Simulation summary

## amorphous InGaZnO4 generated with a cooling rate of 270 K/ps, O atom (bonded to 2 In and 1 Ga; to 2 In, 1 Ga and 1 Zn without the defect; 3.22 Å from the defect) at an O vacancy holding one H (charge +1; as H on metal; the missing O was bonded to 1 In and 3 Zn; nearest metals Zn at 1.9 Å, Zn at 2.3 Å, In at 2.6 Å, Zn at 2.9 Å and Ga at 3.2 Å)
HSE06 on r2SCAN geometries results
remark: such values missed their lab check; a learned potential made the glass; includes a lasting rearrangement of the glass
¹⁷O quadrupolar coupling constant C_Q: 2.65 MHz